{"compound": "monoclinic ZrHf₃C₃N", "space_group": "No. 8", "method": "BLYP", "mean density of states in a window of roughly ±0.4 eV centred on E_F [states/eV per atom]": 0.169}
{"compound": "tetragonal tungsten digermanide (WGe₂)", "space_group": "No. 139", "system": "nickel replacing germanium (Ni_{Ge}), doped with 25% nickel", "method": "HISS", "mean density of states in a window of roughly ±0.4 eV centred on E_F [states/eV per atom]": 0.604}